Crystal  Symmetry  System  Method  Lowest Γ-point phonon frequency excluding acoustic modes (imaginary reported as negative) [1/cm]
KTe  Pbam  -0.8% biaxial strain parallel to (001)  r2SCAN  28.07